Computed values

According to PBEsol on rescaled r2SCAN geometries, a free-standing (001) nanofilm (thickness 1.09 nm) of HfSi2 (space group Cmcm, No. 63) (6-layer slab at 300 K, current in the [100] direction) (remark: not checked against measurements) has a ballistic conductance per width of 5.05 G₀/nm, a ballistic conductance per cross-sectional area of 0.361 ×10¹⁵ S/m², a ratio to the bulk's ballistic conductance per area of 0.963 and a ratio to the bulk's conductivity (at the same constant relaxation time) of 0.835.